First-principles data

formula  space group  system  method  theoretical electronic band gap [eV]
WTiHf₂O₈  Pmmm  +2.4% uniaxial strain along [100]  HSE  0.0
CeSm  P4/mmm  -  GGA-PBEsol  0.0
In₆Ni₄Rb  P6̄m2  -  r²SCAN  0.0
GaLuO₃  P6₃/mmc  -  mBJ  4.7